Calculations on an In atom (bonded to 5 O; 3.43 Å from the defect) at an O vacancy holding one H (charge -1; as H on metal; the missing O was bonded to 2 In and 1 Ga; nearest metals Ga at 1.6 Å, In at 2.3 Å, Ga at 3.3 Å, In at 3.6 Å and In at 3.7 Å) in low-density amorphous InGaZnO4 (4.75 g/cm³) with HSE06 on r²SCAN geometries (remark: such values missed their lab check, which had only other elements; a learned potential made the glass; metals trap two of the electrons, and in HSE06 such forms are almost never as stable as charge +1) yield a C_Q(¹¹⁵In) of 84 MHz.

With LAK on r²SCAN geometries, we obtain for an In atom (with a share of the trapped electrons; neighbours O at 2.16, 2.22 and 2.26 Å; H at 2.28 Å; nearest metal In at 2.80 Å; 1.71 Å from the defect) at an O vacancy holding one H (charge -1; as H on metal; the missing O was bonded to 2 In and 1 Zn; nearest metals In at 1.7 Å, In at 2.1 Å, Zn at 2.1 Å, In at 3.4 Å and In at 3.5 Å) in a-InGaZnO (In:Ga:Zn = 4:2:3) (remark: such values missed their lab check, which had only other elements; a learned potential made the glass; metals trap two of the electrons, and in HSE06 such forms are almost never as stable as charge +1) a C_Q(¹¹⁵In) of -375 MHz and an asymmetry ηQ of the quadrupole coupling tensor of 0.19.